First-principles data

monoclinic Ta₂NiGe (space group P2₁/m) by r²SCAN → mean Bader basin volume (Ta) 15.0 Å³, mean Bader basin volume (Ni) 14.2 Å³, mean Bader basin volume (Ge) 17.0 Å³
orthorhombic Rb₂LiCaCl₅ (space group Cmc2₁) by r2SCAN+rVV10 → mean Bader basin volume (Rb) 27.2 Å³, mean Bader basin volume (Li) 3.8 Å³, mean Bader basin volume (Ca) 13.2 Å³, mean Bader basin volume (Cl) 35.9 Å³
Cs4CaCd3Br12 (space group Im-3m) by r2SCAN+rVV10 → mean Bader basin volume (Cs) 39.5 Å³, mean Bader basin volume (Ca) 13.1 Å³, mean Bader basin volume (Cd) 16.5 Å³, mean Bader basin volume (Br) 38.1 Å³
tetragonal Y₁₂Ru₃In₂ (space group I4/mmm) by r²SCAN → mean Bader basin volume (Y) 21.5 Å³, mean Bader basin volume (Ru) 38.2 Å³, mean Bader basin volume (In) 47.6 Å³
monoclinic La₄Ir₂Cu (space group C2/m) by r²SCAN → mean Bader basin volume (La) 28.9 Å³, mean Bader basin volume (Ir) 32.1 Å³, mean Bader basin volume (Cu) 23.3 Å³
monoclinic Li₂Pb₃ZrSe₆ (space group C2/m) by r2SCAN+rVV10 → mean Bader basin volume (Li) 4.2 Å³, mean Bader basin volume (Pb) 24.8 Å³, mean Bader basin volume (Zr) 13.9 Å³, mean Bader basin volume (Se) 33.7 Å³
orthorhombic Ba₂AlZrS₅ (space group Cmc2₁) by r2SCAN+rVV10 → mean Bader basin volume (Ba) 25.4 Å³, mean Bader basin volume (Al) 5.4 Å³, mean Bader basin volume (Zr) 14.1 Å³, mean Bader basin volume (S) 30.5 Å³
monoclinic FeTi₄(PO₄)₆ (space group C2) by r2SCAN+U → mean Bader basin volume (Fe) 11.1 Å³, mean Bader basin volume (Ti) 6.7 Å³, mean Bader basin volume (P) 2.8 Å³, mean Bader basin volume (O) 15.7 Å³
hexagonal La2O3 (space group P-3m1) by r²SCAN → mean Bader basin volume (La) 18.8 Å³, mean Bader basin volume (O) 14.8 Å³
monoclinic CaAg(SeO₄)₂ (space group C2/m) by r²SCAN → mean Bader basin volume (Ag) 15.5 Å³, mean Bader basin volume (Ca) 12.3 Å³, mean Bader basin volume (Se) 8.5 Å³, mean Bader basin volume (O) 16.3 Å³
orthorhombic Sc₅In₂Te₂ (space group Cmce) by r²SCAN → mean Bader basin volume (Sc) 13.6 Å³, mean Bader basin volume (In) 35.1 Å³, mean Bader basin volume (Te) 39.3 Å³
orthorhombic Rb₂GeSb₂ (space group Ibam) by r2SCAN+rVV10 → mean Bader basin volume (Rb) 32.6 Å³, mean Bader basin volume (Ge) 22.7 Å³, mean Bader basin volume (Sb) 54.7 Å³
monoclinic NaCrF₄ (space group P2₁/c) by r2SCAN+U → mean Bader basin volume (Na) 8.4 Å³, mean Bader basin volume (Cr) 7.5 Å³, mean Bader basin volume (F) 14.6 Å³
tetragonal MnFe₂F₈ (space group I-42m) by r2SCAN+U → mean Bader basin volume (Mn) 9.9 Å³, mean Bader basin volume (Fe) 7.3 Å³, mean Bader basin volume (F) 12.6 Å³
tetragonal MoPd₁₂Zn₃ (space group P4/mmm) by r²SCAN → mean Bader basin volume (Mo) 13.1 Å³, mean Bader basin volume (Pd) 15.6 Å³, mean Bader basin volume (Zn) 11.4 Å³
Cs5Rb2OCl (space group Cmc21) by r2SCAN+rVV10 → mean Bader basin volume (Cs) 59.4 Å³, mean Bader basin volume (Rb) 129.7 Å³, mean Bader basin volume (O) 23.7 Å³, mean Bader basin volume (Cl) 42.3 Å³
tetragonal LaPd₂Ga₂ (space group P4/nmm) by r²SCAN → mean Bader basin volume (La) 22.1 Å³, mean Bader basin volume (Pd) 21.8 Å³, mean Bader basin volume (Ga) 16.2 Å³
TiP2Se6 (space group R3) by r2SCAN+rVV10 → mean Bader basin volume (Ti) 10.0 Å³, mean Bader basin volume (P) 15.0 Å³, mean Bader basin volume (Se) 31.9 Å³
Ti4V2C3S3 (space group C2/c) by r²SCAN → mean Bader basin volume (Ti) 8.5 Å³, mean Bader basin volume (V) 8.8 Å³, mean Bader basin volume (C) 12.6 Å³, mean Bader basin volume (S) 18.5 Å³
NpMn2Ge2 (space group I4/mmm) by r²SCAN → mean Bader basin volume (Np) 22.2 Å³, mean Bader basin volume (Mn) 13.9 Å³, mean Bader basin volume (Ge) 21.1 Å³
monoclinic C₈H₄Br₂O₂ (space group C2/c) by r2SCAN+rVV10 → mean Bader basin volume (C) 10.2 Å³, mean Bader basin volume (H) 5.9 Å³, mean Bader basin volume (O) 14.9 Å³, mean Bader basin volume (Br) 33.6 Å³
Zr5Au4In (space group P4/mmm) by r²SCAN → mean Bader basin volume (Zr) 15.6 Å³, mean Bader basin volume (Au) 24.3 Å³, mean Bader basin volume (In) 25.3 Å³
rhombohedral Mg₂PH (space group R-3m) by r²SCAN → mean Bader basin volume (Mg) 6.9 Å³, mean Bader basin volume (P) 46.3 Å³, mean Bader basin volume (H) 21.1 Å³
tetragonal ZrCoAs₂ (space group P4/nmm) by r²SCAN → mean Bader basin volume (Zr) 13.8 Å³, mean Bader basin volume (Co) 11.6 Å³, mean Bader basin volume (As) 19.9 Å³